Simulation summary

Task: estimate the r2SCAN ΔSCF on r2SCAN+rVV10 geometries result for a C atom (in C3H9Si; bonded to 3 H and Si; one of 3 alike) of the adsorbed product of the step O-H* + SiMe3(NMe2) → O-SiMe3* + HNMe2 on dehydrated amorphous SiO2 with strained, exposed Si sites and 1.4 free OH/nm² (adsorbed at an areal density of 0.69/nm²) (remark: not checked against measurements; one small patch, and a learned potential made the glass; the surface is metastable, as it has a lower form; the product may have lower forms).
Answer: C 1s core-level shift relative to C bonded to 3 H and one Si in gas-phase SiMe3(NMe2) -0.06 eV

Task: estimate the rev-vdW-DF2 result for Si2Cl6 adsorbed on Co/Si-terminated CoSi(100) precovered with 1.9 ethylcyclopentadienyl groups per square nanometre (supercell area of 1.56 nm²) (remark: this method missed its lab check on clean surfaces).
Answer: adsorption energy, with more negative values meaning stronger binding -1.45 eV

Q: What does ωB97X-D3(BJ) give for the product complex of the gas-phase ligand exchange Ta((CH3)3CN)(N(CH3)2)3 + SiH2I2 → Ta((CH3)3CN)(N(CH3)2)2I + SiH2IN(CH3)2 (total electron spin 0)?
A: The entropy with respect to the infinitely separated reactants (298 K, 1 bar) is -229.9 J/(mol K), the N–Si bond length (additional bond between the reactants) is 1.97 angstrom, the MBO(N–Si) for the additional bond between reactants 1 and 2 is 0.58 and the sum of Hirshfeld atomic charges Σq over the fragment from reactant 1 is 0.36 e.

Q: What does rev-vdW-DF2 give for an ordered monolayer of the amine C10H6F17N (R-NH2 → RNH2*, R = 1H,1H,2H,2H-perfluorodecyl) on bare Co(0001) surface (surface density 3.17 molecules per nm², 1 in each cell) (remark: this kind of calculation missed its lab check; such tilts were far too large)?
A: The inclination of the molecular tails to the surface normal is 44 °.

Task: estimate the r2SCAN ΔSCF on r2SCAN+rVV10 geometries result for an N atom (in C8H25N4Sn; bonded to H, 2 C and Sn; donating an H bond to O) of reacted Sn(NMe2)4 (turned into C8H25N4Sn (with H from the slab, on Hf and N)) on aminated m-HfO2(001) with 3.8 bridging NH2/nm² and 3.8 bridging OH/nm² (adsorbed at an areal density of 0.95/nm²) (remark: its lab check passed, but had no case like this; the surface is metastable, as it has a lower form; other products may be lower).
Answer: binding energy E_b of the nitrogen 1s level with respect to the vacuum level of the surface without adsorbates (calibrated to one measured line) 404.35 eV

Task: estimate the r2SCAN meta-GGA result for an O atom (bonded to 1 Ga and 3 Zn; 2.56 Å from the defect) at an O vacancy holding one H (charge -1; as H on metal; the missing O was bonded to 4 Zn; nearest metals Zn at 1.6 Å, Zn at 1.8 Å, Zn at 1.8 Å, Zn at 2.3 Å and Zn at 3.1 Å) in amorphous phase of In-Ga-Zn-O with 1:3:6 cation stoichiometry (remark: such values missed their lab check; a learned potential made the glass; metals trap two of the electrons, and in HSE06 such forms are almost never as stable as charge +1).
Answer: electric quadrupole coupling constant C_Q of the O-17 nucleus -3.51 MHz and quadrupolar asymmetry parameter η_Q 0.09

Task: estimate the r2SCAN+rVV10//rev-vdW-DF2 result for AlH(CH3)(ads) on (Al,Rh)-terminated RhAl(110) with CH3(ads) already present at 7.9 nm⁻² (supercell area of 1.01 nm²) (remark: the same calculation in rev-vdW-DF2 missed its lab check on clean surfaces; the surface itself rearranges; the layer rearranges into a higher form than its reference, and a lower one may exist; a bond is so stretched that an adsorbate may be little more than its pieces).
Answer: adsorption energy relative to that on the clean surface (positive = destabilized) 1.23 eV

Q: What does PBEsol on HSE06 geometries give for substitutional silver on the aluminum site in alpha-aluminium oxide (charge 0, spin 1, about C3 symmetry, nucleus: Al with 6 O at 1.86 to 1.99 Å, 2.72 Å from the atom with the most spin) (remark: the isotropic part lacks core polarization)?
A: The ²⁷Al Fermi contact coupling A_iso is -4.78 MHz and the ²⁷Al anisotropic hyperfine constant b (A∥ = a + 2b) is 0.44 MHz.